Simulation summary

Within DFT-r2SCAN, an O atom (bonded to 2 In, 1 Ga and 1 Zn; 2.27 Å from the defect) at interstitial H (charge -1; as a hydroxyl; nearest metals Zn at 2.4 Å, Ga at 2.5 Å, In at 2.5 Å, In at 2.8 Å and Ga at 3.2 Å) in a-InGaZnO$_4$ (low density, 5.53 g/cc) (remark: such values missed their lab check; a learned potential made the glass; metals trap two of the electrons, and in HSE06 such forms are almost never as stable as charge +1; includes a lasting rearrangement of the glass) is found to have a quadrupole coupling C_Q of ¹⁷O of 3.40 MHz and a field-gradient asymmetry η of 0.75.